Calculated properties

Formula  Symmetry  System  Theory  Surface energy [J/m2]
NaPaO3 (10-14) surface  R3c, no. 161  -  r2SCAN+rVV10  1.27
CaPd4Al (10-10) surface  P6/mmm, no. 191  -  DFT-r2SCAN  1.32
Ti2RuOs (221) surface  Fm-3m, no. 225  -  DFT-r2SCAN  3.20
ZrSi2-type HfGe2 (010) surface  -  -  DFT-r2SCAN  1.31
RbCuAu4 (131) surface  Cmmm, no. 65  -  DFT-r2SCAN  0.68
Pb3HgRu4O14  R-3m  (12-32) surface  DFT-r2SCAN  0.99
Hf2V3N5 (30-1) surface  C2/m, no. 12  -  DFT-r2SCAN  1.60
Pd2GaSi (10-1) surface  P21, no. 4  -  DFT-r2SCAN  0.91